Computed values

formula; system; functional; result
Te2Se; isolated sheet; HSE12s; calculated minimum direct band gap 1.444 eV
Te2As2S; isolated sheet, two layers, turned 180°, Te over S; r2SCAN+rVV10; calculated minimum direct band gap 1.036 eV
GaSe; isolated sheet, two layers, parallel, Se over Se; HSEsol; calculated minimum direct band gap 2.429 eV
VSe2H; isolated sheet, two layers, turned 180°, Se over H; HSE06+D3; "calculated minimum direct band gap 2.612 eV; interlayer binding energy of the bilayer 0.309 J/m2"
HfSSe; isolated sheet, two layers, turned 180°, Se over S; LDA; calculated minimum direct band gap 1.326 eV
NbS2H; isolated sheet, two layers, turned 180°, S over Nb; HSE03; calculated minimum direct band gap 2.834 eV
MgCaSbI; isolated sheet, two layers, turned 180°, I over Ca; HSE06+D3; "calculated minimum direct band gap 2.717 eV; interlayer binding energy of the bilayer 0.125 J/m2"
Po3Bi2; isolated sheet, two layers, turned 180°, Po over a deeper Po; HSEsol; calculated minimum direct band gap 0.597 eV
SrH2S2; isolated sheet, two layers, turned 180°, H over H; HSE12s; calculated minimum direct band gap 4.777 eV
GaTeSiAs; isolated sheet; BEEF-vdW; calculated minimum direct band gap 1.176 eV
ZrSeHI; isolated sheet, two layers, turned 180°, Se over H; r2SCAN+D3(BJ); calculated minimum direct band gap 0.616 eV
NiO2; sheet, two layers, turned 180°, O over O; LDA (VWN); calculated minimum direct band gap 1.357 eV
LaFI2; isolated sheet, two layers, parallel, I over I; r2SCAN+D3(BJ); calculated minimum direct band gap 3.049 eV
PbAt2; isolated sheet; r2SCAN+rVV10; calculated minimum direct band gap 2.780 eV
SnZnO3; isolated sheet; HSE06+D3(BJ); calculated minimum direct band gap 0.302 eV
InGaSe2; sheet, two layers, parallel, Se over Ga; HSE06+D3(BJ); calculated minimum direct band gap 1.921 eV
BSe; sheet, two layers, parallel, Se over B; rVV10; calculated minimum direct band gap 2.873 eV
Po2Bi2S; sheet; HSE06+D3; calculated minimum direct band gap 1.278 eV
ZnPbSeTe; isolated sheet, two layers, turned 180°, Se over Te; HSE06+D3; "calculated minimum direct band gap 1.702 eV; interlayer binding energy of the bilayer 0.127 J/m2"
Ca2In2S5; sheet, two layers, turned 180°, S over S; HSE06+D3; "calculated minimum direct band gap 1.859 eV; interlayer binding energy of the bilayer 0.121 J/m2"
Sc2Se3; isolated sheet, two layers, parallel, Se over Se; r2SCAN+D3(BJ); calculated minimum direct band gap 2.210 eV
GaInSSe2; isolated sheet; sX-LDA; calculated minimum direct band gap 1.074 eV
CdBr2; sheet, two layers, parallel, Br over a deeper Br; HSE06@PBE; calculated minimum direct band gap 4.177 eV
Sb2SSe2; isolated sheet, two layers, turned 180°, Se over Se; HSE03; calculated minimum direct band gap 0.837 eV
LuOBr; isolated sheet, two layers, turned 180°, Br over O; r2SCAN+D3(BJ); calculated minimum direct band gap 4.487 eV
SnAt2; isolated sheet, two layers, turned 180°, At over Sn; HSE06; calculated minimum direct band gap 2.040 eV
GeP; isolated sheet, two layers, parallel, P over Ge; HISS; calculated minimum direct band gap 2.874 eV
ordered AgBr0.5I0.5; isolated sheet, two layers, parallel, I over a hollow; HSE06@PBE; calculated minimum direct band gap 2.273 eV
ordered GaTe0.5Se0.5; isolated sheet; PBEsol+D3(BJ); calculated minimum direct band gap 1.281 eV
Sb2S2Te; isolated sheet; HSE12s; calculated minimum direct band gap 1.594 eV
MgSnSi2O6; sheet, two layers, parallel, Sn over Mg; MS1; calculated minimum direct band gap 1.854 eV
SnGeTe2; sheet; PBEsol; calculated minimum direct band gap 1.032 eV